First-principles data

crystal & functional & remark & shortest interatomic distance to Mo at the top of the lowest hopping barrier [Å] & zTS − z_top(clean) for the lowest-barrier hop [Å] & q_Bader(TS), lowest-barrier hop [e] & magnitude of the Hirshfeld atomic spin population N↑ − N↓ of the adatom at the easiest hop's saddle point [μB] \\
\hline
a single Ru adatom on Mo(110) with Al in a quarter of its top layer & r²SCAN+rVV10 & the added element's arrangement is assumed & 2.21 & 1.61 & -0.99 & 0.00 \\